Calculated properties

PBEsol gives amorphous Rh35Al65 (melt-quenched) (remark: a learned potential made the glass) a Rh-to-closest-Rh separation (typ.) of 2.92 Å, a typical interatomic distance from rhodium to the closest aluminum of 2.45 Å and an Al-to-closest-Al separation (typ.) of 2.66 Å.
PBEsol predicts that site-exchange disorder in RhSi (space group P213) (long-range order parameter S = 0.75, with 1 fully ordered and 0 fully disordered) (remark: the lattice partly rebuilt itself on relaxing; not fully relaxed) has a typical dNN(Rh–Rh) of 2.78 Å, a typical distance d(Rh–Si) to the closest Si atom of 2.36 Å and a typical dNN(Si–Si) of 2.63 Å.